| formula | symmetry | functional | result |
|---|---|---|---|
| FrFe(SO4)2 | P-3 | r²SCAN+U | CBM effective mass 8.80 m_0 |
| MgVRh4Ga2 | P4/mmm | r2SCAN | magnetization M 0.00 μB per atom |
| cubic ZrCu4Au | F-43m | r2SCAN | volume 13.8 Å³ per atom |
| tetragonal LiBiNiF6 | P42nm | r²SCAN+U | energy above hull (E_hull) 69 meV atom⁻¹; ρ_calc 5.46 g/cc; formation energy with SOC -2.510 eV atom⁻¹ |
| rhombohedral Na3Ca3OsO8 | R-3m | r2SCAN | first-neighbor distance r(Os–O) 1.90 angstrom; first-neighbor distance r(Ca–O) 2.27 angstrom; first-neighbor distance r(Na–O) 2.43 angstrom |
| MnTa2Se6 | C2/m | r²SCAN+rVV10 | electronic density of states at the Fermi level N(EF) 0.40 per eV per atom |
| tetragonal WPt2Au | P4/mmm | r2SCAN | Im ε_inter at ħω = 3 eV 18; Im ε_inter at ħω = 5 eV 9.7 |
| tetragonal CaAuGaAl2 | I4mm | r2SCAN | Au 5d PDOS per atom integrated over occupied states 9.6; EF-referenced center of mass of the occupied Au 5d partial DOS -5.55 eV; Ga 4s PDOS per atom integrated over occupied states 1.2; EF-referenced center of mass of the occupied Ga 4s partial DOS -6.59 eV; Ga 4p PDOS per atom integrated over occupied states 2.8; EF-referenced center of mass of the occupied Ga 4p partial DOS -2.70 eV |